Computed values

As3 Ga4 In1 P2(100) surface (space group No. 119) (6.0 Å thick film) was studied in HSE06, where its average nearest-neighbor distance ⟨dNN⟩ equals 2.427 Å, its distance between the top and bottom atomic planes of the slab equals 4.484 Å and its shortest interatomic distance equals 2.359 Å.
Within r²SCAN, Ba2 Bi2 Sn1(100) surface (space group No. 127) (8.4 Å thick film) is found to have an average nearest-neighbor distance ⟨dNN⟩ of 3.280 Å, a distance between the top and bottom atomic planes of the slab of 6.753 Å and a shortest interatomic distance of 3.018 Å.
The (110) surface of HfNb2CN2 (space group I4mm) (4.4 Å film) was studied in r²SCAN, where its average nearest-neighbor distance ⟨dNN⟩ equals 2.154 Å, its distance between the top and bottom atomic planes of the slab equals 2.618 Å and its shortest interatomic distance equals 2.073 Å.
Ho1 Mn2 Si2(100) surface (space group No. 139) (3.8 Å thick film) was studied in PBEsol, where its average nearest-neighbor distance ⟨dNN⟩ equals 2.452 Å, its distance between the top and bottom atomic planes of the slab equals 2.400 Å and its shortest interatomic distance equals 2.336 Å.
Br6 Cs2 Ta1(0001) surface (space group No. 164) (6.3 Å thick film) was studied in r²SCAN, where its average nearest-neighbor distance ⟨dNN⟩ equals 2.826 Å, its distance between the top and bottom atomic planes of the slab equals 2.979 Å and its shortest interatomic distance equals 2.571 Å.
Within HSE06, Cd4 S4 Te1 Zn1(11-20) surface (space group No. 160) (6.2 Å thick film) is found to have an average nearest-neighbor distance ⟨dNN⟩ of 2.463 Å, a distance between the top and bottom atomic planes of the slab of 5.190 Å and a shortest interatomic distance of 2.264 Å.
Au1 Sb1 Yb1(10-10) surface (space group No. 186) (8.1 Å thick film) was studied in r²SCAN, where its average nearest-neighbor distance ⟨dNN⟩ equals 2.815 Å, its distance between the top and bottom atomic planes of the slab equals 6.829 Å and its shortest interatomic distance equals 2.668 Å.
Ba2 Cu1 Zn1(010) surface (space group No. 38) (14.0 Å thick film) was studied in r²SCAN, where its average nearest-neighbor distance ⟨dNN⟩ equals 2.903 Å, its distance between the top and bottom atomic planes of the slab equals 12.06 Å and its shortest interatomic distance equals 2.527 Å.